DFT results

| compound | symmetry | case | theory | remark | result |
|---|---|---|---|---|---|
| Co2TiSi | Fm-3m | no spin | DFT (r2SCAN) | - | density 7.04 g/cm^3; cohesive energy (E$_{coh}$) 5.22 eV/atom; DOS at the Fermi level 1.32 per eV per atom |
| Ti-Bi compound Ti$_3$Bi | I4/mmm, tetragonal | (100) slab | DFT-PBEsol | - | surface energy γ 1.4 J/m2 |
| AgZn2GaSe4 | I-42m | - | DFT (r2SCAN) | - | formation energy from the elements -0.7 eV/atom |
| Y17Zr2N21 | C2/m | - | DFT (r2SCAN) | - | incompressibility 172 GPa |
| Li-Ta-Os compound LiTa$_3$Os$_4$ | R$\bar{3}$m, rhombohedral | (11$\bar{2}$0) slab | DFT (r2SCAN) | - | vacuum work function 4.8 eV |
| Cu2CdO4 | I41/a | (110) surface | r²SCAN+U+rVV10 | - | surface energy γ 1.6 J/m2 |
| ordered Zr$_{0.25}$Ti$_{0.75}$O$_2$ | Pca2$_1$, orthorhombic | (100) slab | DFT (r2SCAN) | with the NH3 split | NH$_3$ adsorption energy at a metal or metalloid cation site -1.60 eV |
| KBa$_4$C$_{12}$H$_8$ | P3m1, trigonal | - | r²SCAN+rVV10 | - | formation energy from the elements -0.3 eV/atom |
| NiPSe | Pbca | - | DFT (r2SCAN) | - | incompressibility 116 GPa |
| FeCo5Ge2 | P4/mmm | - | DFT (r2SCAN) | - | formation energy from the elements -0.1 eV/atom |
| KSr$_4$P$_2$I$_3$ | P$\bar{3}$m1, trigonal | - | DFT (r2SCAN) | - | shear modulus of elasticity 17 GPa; modulus of elasticity in tension 42 GPa |
| Y-Ni-Ru compound YNi$_4$Ru | Cmmm, orthorhombic | (221) slab | DFT (r2SCAN) | - | vacuum work function 4.0 eV |
| MgGa$_2$Si(BO$_3$)$_4$ | R$\bar{3}$, rhombohedral | - | DFT (r2SCAN) | - | density 4.17 g/cm^3; formation energy ΔE$_{cp}$ relative to the most competing phases 86 meV atom⁻¹; cohesive energy (E$_{coh}$) 6.02 eV/atom |
| D03 Cu$_3$Al | - | - | DFT (r2SCAN) | - | minimum anti-site pair energy 0.34 eV |
| Be2GaGe2N5 | C2221 | - | DFT (r2SCAN) | - | density 5.23 g/cm^3; formation energy ΔE$_{cp}$ relative to the most competing phases 24 meV atom⁻¹; cohesive energy (E$_{coh}$) 4.93 eV/atom |
| rubidium hafnium tantalum nitride (Rb$_2$Hf$_5$TaN$_9$) | Cm, monoclinic | - | DFT (r2SCAN) | - | density 8.80 g/cm^3; cohesive energy (E$_{coh}$) 6.53 eV/atom |